Calculated properties

Formula	Case	Theory	Remark	Result
amorphous In-Ga-Zn-O (In:Ga:Zn = 1:2:1)	O atom (bonded to 2 In and 2 Zn; 2.48 Å from the defect) at interstitial H (charge -1; as H on metal; nearest metals Zn at 1.8 Å, In at 1.9 Å, Zn at 2.8 Å, Ga at 3.0 Å and Zn at 3.2 Å)	LAK on r2SCAN geometries	such values missed their lab check; a learned potential made the glass; usually not the lowest form at this charge; includes a lasting rearrangement of the glass	quadrupole coupling C_Q of ¹⁷O -1.68 MHz
amorphous indium gallium oxide with an atomic In:Ga ratio of 1:5	O atom (bonded to 1 In and 3 Ga; 2.99 Å from the defect) at an O vacancy holding one H (charge +1; as H on metal; the missing O was bonded to 3 Ga; nearest metals Ga at 1.8 Å, Ga at 1.8 Å, Ga at 2.2 Å, Ga at 3.5 Å and Ga at 3.9 Å)	LAK on r2SCAN geometries	such values missed their lab check; a learned potential made the glass	quadrupole coupling C_Q of ¹⁷O -2.85 MHz
amorphous gallium zinc oxide with an atomic Ga:Zn ratio of 1:1	O atom (bonded to 2 Ga and 1 Zn at 1.85 to 1.98 Å), non-defective cell, melt-quench realization 1	r2SCAN	such values missed their lab check; a learned potential made the glass	quadrupole coupling C_Q of ¹⁷O -5.19 MHz; field-gradient asymmetry η 0.85
amorphous In-Ga-Zn-O (In:Ga:Zn = 2:1:1)	O atom (bonded to 2 In and 1 Ga; 3.74 Å from the defect) at interstitial H (charge -1; as H on metal; nearest metals Ga at 1.8 Å, In at 2.0 Å, Zn at 2.5 Å, In at 3.1 Å and Ga at 3.2 Å)	HSE06 on r2SCAN geometries	such values missed their lab check; a learned potential made the glass; usually not the lowest form at this charge	quadrupole coupling C_Q of ¹⁷O 4.55 MHz
amorphous indium zinc oxide with an atomic In:Zn ratio of 5:1	O atom (bonded to 5 In; 3.96 Å from the defect) at interstitial H (charge +1; as a hydroxyl; nearest metals In at 2.6 Å, In at 2.7 Å, In at 2.7 Å, In at 2.8 Å and In at 3.0 Å)	HSE06 on r2SCAN geometries	such values missed their lab check; a learned potential made the glass	quadrupole coupling C_Q of ¹⁷O -2.02 MHz
amorphous In-Ga-Zn oxide (In:Ga:Zn = 2:1:2)	O atom (bonded to 2 Ga and 2 Zn; to 2 Ga and 1 Zn without the defect; 3.73 Å from the defect) at interstitial H (charge -1; as H on metal; nearest metals Ga at 1.7 Å, Ga at 1.8 Å, In at 2.7 Å, Zn at 3.0 Å and Ga at 3.3 Å)	r2SCAN	such values missed their lab check; a learned potential made the glass; usually not the lowest form at this charge	quadrupole coupling C_Q of ¹⁷O -3.49 MHz; field-gradient asymmetry η 0.52
a-InGaZnO$_{4}$ (low density, 5.53 g/cc)	O atom (bonded to 2 In and 2 Zn at 1.92 to 2.23 Å), non-defective cell, melt-quench realization 3	r2SCAN	such values missed their lab check; a learned potential made the glass	quadrupole coupling C_Q of ¹⁷O -1.33 MHz; field-gradient asymmetry η 0.57
amorphous indium zinc oxide with an atomic In:Zn ratio of 2:1	O atom (bonded to 4 In and 1 Zn; to 3 In and 1 Zn without the defect; 2.88 Å from the defect) at an O vacancy holding one H (charge +1; as H on metal; the missing O was bonded to 3 In and 1 Zn; nearest metals Zn at 2.2 Å, In at 2.2 Å, In at 2.3 Å, In at 2.3 Å and Zn at 3.4 Å)	LAK on r2SCAN geometries	such values missed their lab check; a learned potential made the glass	quadrupole coupling C_Q of ¹⁷O -1.95 MHz
amorphous indium gallium oxide with an atomic In:Ga ratio of 3:1	O atom (bonded to 4 In; 3.18 Å from the defect) at an O vacancy (charge +2; the missing O was bonded to 4 In; nearest metals In at 2.3 Å, In at 2.3 Å, In at 2.5 Å, In at 3.0 Å and In at 3.2 Å)	r2SCAN	such values missed their lab check; a learned potential made the glass; includes a lasting rearrangement of the glass	quadrupole coupling C_Q of ¹⁷O 4.11 MHz; field-gradient asymmetry η 0.40
amorphous In-Ga-Zn-O (In:Ga:Zn = 3:1:2)	O atom (neighbours Ga at 1.87 Å (which has 4 O), Zn at 2.19 Å (4 O), In at 2.31 Å (5 O), In at 2.35 Å (5 O); 2.79 Å from the defect) at an O vacancy (charge +2; the missing O was bonded to 3 In and 1 Zn; nearest metals In at 2.4 Å, In at 2.4 Å, In at 2.4 Å, Zn at 2.9 Å and In at 3.2 Å)	r2SCAN	such values missed their lab check; a learned potential made the glass; the sign means little, as η is near 1	quadrupole coupling C_Q of ¹⁷O 3.83 MHz; field-gradient asymmetry η 0.99
amorphous In-Ga-Zn-O (In:Ga:Zn = 2:2:1)	O atom (bonded to 2 Ga and 1 Zn at 1.80 to 1.99 Å), non-defective cell, melt-quench realization 4	r2SCAN with semicore states	such values missed their lab check; a learned potential made the glass	quadrupole coupling C_Q of ¹⁷O 4.82 MHz
amorphous In-Ga-Zn-O (In:Ga:Zn = 1:3:6)	O atom (bonded to 2 Ga and 2 Zn at 1.89 to 2.24 Å), non-defective cell, melt-quench realization 1	HSE06 on r2SCAN geometries	such values missed their lab check; a learned potential made the glass	quadrupole coupling C_Q of ¹⁷O -2.20 MHz
amorphous In-Ga-Zn-O (In:Ga:Zn = 10:1:1)	O atom (bonded to 4 In; 3.83 Å from the defect) at interstitial H (charge -1; as a hydroxyl; nearest metals Ga at 2.4 Å, In at 2.8 Å, In at 3.0 Å, In at 3.1 Å and In at 3.1 Å)	LAK on r2SCAN geometries	such values missed their lab check; a learned potential made the glass; metals trap two of the electrons, and in HSE06 such forms are almost never as stable as charge +1; includes a lasting rearrangement of the glass	quadrupole coupling C_Q of ¹⁷O 2.18 MHz
amorphous In2O3	O atom (bonded to 3 In; 2.92 Å from the defect) at an O vacancy holding one H (charge -1; as H on metal; the missing O was bonded to 3 In; nearest metals In at 1.8 Å, In at 1.9 Å, In at 2.2 Å, In at 3.5 Å and In at 3.5 Å)	HSE06 on r2SCAN geometries	such values missed their lab check; a learned potential made the glass; it may ionize in a larger cell; metals trap two of the electrons, and in HSE06 such forms are almost never as stable as charge +1	quadrupole coupling C_Q of ¹⁷O 5.52 MHz
amorphous indium gallium oxide with an atomic In:Ga ratio of 1:2	O atom (bonded to 2 In and 1 Ga; 2.88 Å from the defect) at an O vacancy (charge +2; the missing O was bonded to 2 In and 2 Ga; nearest metals In at 2.1 Å, Ga at 2.4 Å, Ga at 2.5 Å, In at 2.5 Å and Ga at 3.6 Å)	LAK on r2SCAN geometries	such values missed their lab check; a learned potential made the glass	quadrupole coupling C_Q of ¹⁷O 4.89 MHz
amorphous Ga-Zn oxide (Ga:Zn = 1:5)	O atom (bonded to 1 Ga and 3 Zn; 3.42 Å from the defect) at an O vacancy holding one H (charge +1; as H on metal; the missing O was bonded to 2 Ga and 1 Zn; nearest metals Ga at 1.7 Å, Zn at 1.8 Å, Ga at 3.0 Å, Zn at 3.5 Å and Zn at 3.5 Å)	r2SCAN	such values missed their lab check; a learned potential made the glass; includes a lasting rearrangement of the glass	quadrupole coupling C_Q of ¹⁷O 2.77 MHz; field-gradient asymmetry η 0.75